[LDA] ZrAuZn [I4mm]: D(E) averaged from about 0.2 eV below to about 0.2 eV above EF = 0.817 states/eV per atom, mean carrier speed at the Fermi energy = 4.330 10⁵ m/s
[mBEEF] Ni4MnGe3 [Im-3m] (remark: not the ground state): D(E) averaged from about 0.2 eV below to about 0.2 eV above EF = 0.394 states/eV per atom, spin polarization near the Fermi level = 2.24 %, largest local magnetic moment (spin contribution) = 3.865 μ_B
[optB88-vdW] Mg₂La₃In [Cmmm, #65]: D(E) averaged from about 0.2 eV below to about 0.2 eV above EF = 1.062 states/eV per atom
[PBEsol] Sr₂N₂Cl [C2/c, #15], under biaxial strain of -2% in the (001) plane: D(E) averaged from about 0.2 eV below to about 0.2 eV above EF = 0.455 states/eV per atom, energy difference ΔE with respect to the unstrained lattice = 4.758 meV/atom, average in-plane stress (σxx + σyy)/2 (tensile > 0) = -1.988 GPa